According to optPBE-vdW, La6SeSO6 (space group R3) (remark: doubtful: it includes the strain energy of another functional's geometry) has a mixing enthalpy with respect to R-3 La3SO3 and R-3 La3SeO3 of 2.720 meV atom⁻¹.